Simulation summary

ThRuAlH2 (space group P63/mmc) by the RPA on the rivals' mixture (on r2SCAN's orbitals) => RPA energy with respect to decomposition products 55 meV atom⁻¹
PdGe2 (space group Pnnm) by the RPA on the rivals' mixture (on r2SCAN's orbitals) => RPA energy with respect to decomposition products 113 meV atom⁻¹